{"formula": "tungstenite (WS2)", "sg": "P63/mmc, no. 194", "case": "sodium in an interstitial position", "xc": "r2SCAN+rVV10 with HSE06 band edges", "remark": "a lower state may be missing", "highest stable defect charge state [e]": 1, "lowest thermodynamically stable charge state [e]": 0.00}
{"formula": "cubic Sc2O3", "sg": "Ia-3", "case": "La on Sc's site, on the 8a site with 6 O neighbours at a mean 2.12 Å", "xc": "DD-RSH-CAM", "remark": "the carriers may be the host's own; a charge may not be stable", "highest stable defect charge state [e]": 2}
{"formula": "zinc-blende GeSi", "sg": "F-43m", "case": "interstitial P", "xc": "r2SCAN with HSE06 band edges", "remark": "a lower state may be missing", "highest stable defect charge state [e]": 1, "lowest thermodynamically stable charge state [e]": -1}
{"formula": "α-quartz SiO2", "sg": "P3221", "case": "N on O's site", "xc": "r2SCAN with HSE06 band edges", "remark": "this method missed its lab check", "highest stable defect charge state [e]": 1, "lowest thermodynamically stable charge state [e]": -1}